First-principles data

zinc orthostannate in No. 55, -0.5% biaxial strain in the (001) plane
functional: PET-OMAD-S (machine-learned potential)
cell volume per atom: 11.5 Å³/atom